{"formula": "WS₂", "case": "2D slab, 2L, θ = 180°, S atop S", "xc": "rev-vdW-DF2", "bilayer binding energy [J m-2]": 0.239}
{"formula": "InGaSe₂", "case": "2D slab, two monolayers stacked with a 180° twist, selenium above indium", "xc": "PBE+D3(BJ)", "bilayer binding energy [J m-2]": 0.293}